Calculated properties

DFT (PBEsol) run on H-terminated Si(110) (apart from the reaction site), band of the Si-Cl stretch of Cl bonded to Si (mixed with the motion of the slab's own bonds; one mode per cell) at the reacting site before the step Cl* + H* → HCl(g) (at two bonded surface atoms (Si-Cl and Si-H)), cell area 1.3 nm² (remark: not checked against measurements) finished: infrared intensity (per cell, field normal to the surface) = 13 km/mol